According to r2SCAN, an In atom (neighbours O at 2.05, 2.13, 2.13, 2.13 and 2.20 Å; nearest metal In at 3.24 Å; 4.84 Å from the defect) at an O vacancy (charge +1; the missing O was bonded to 3 In and 1 Zn; nearest metals In at 1.8 Å, In at 2.2 Å, Zn at 2.2 Å, In at 2.8 Å and In at 3.6 Å) in amorphous oxide of In and Zn in the atomic ratio 2:1 (remark: not checked against measurements; a learned potential made the glass; it may ionize in a larger cell; this method's Ga and In couplings were 30 to 70% too small in two measured radicals; the isotropic part lacks core polarization; this form is never the stable one in HSE06) has an a_iso(¹¹⁵In) of 96.0 MHz, a principal ¹¹⁵In hyperfine coupling constant of least magnitude of 93.0 MHz, a principal value of A(¹¹⁵In) with the second-largest magnitude of 94.0 MHz and a largest-magnitude principal value of the ¹¹⁵In hyperfine tensor of 100 MHz.
According to HSE06, the point defect Au_{Hf} in monoclinic HfO2 has a max. stable charge state q of 1 e and a minimum stable charge state of -3 e.